When diffusion of the pair of substitutional Mg and a vacancy on Si sites along the (114)[1-10] symmetric tilt grain boundary in C11b MoSi2 is calculated with r²SCAN (remark: not checked against measurements; may be too low, as the bulk's cell is small), the segregation energy referenced to the identical defect in bulk MoSi2 (negative values favor segregation) is -4.22 eV.
When diffusion of the Si vacancy along the coincidence interface of tetragonal MoSi2(110) with Ru(0001) (matched at 7:19 surface cells, rotated by 4.2°, Ru strained by 1.6% and 1.3%) is calculated with PBEsol (remark: the same calculation in r2SCAN missed its lab check; an idealized interface), the segregation energy referenced to the identical defect in bulk MoSi2 (negative values favor segregation) is -0.74 eV.
We ran RPBE on diffusion of the pair of substitutional Mg and a vacancy on Si sites along the coincidence interface of tetragonal MoSi2(110) with Ti-terminated TiN(111) (matched at 4:9 surface cells, rotated by 0.1°, TiN strained by 0.9% and 0.6%) (remark: the same calculation in r2SCAN missed its lab check; an idealized interface; may be too low, as the bulk's cell is small) and found that its segregation energy referenced to the identical defect in bulk MoSi2 (negative values favor segregation) is -1.32 eV.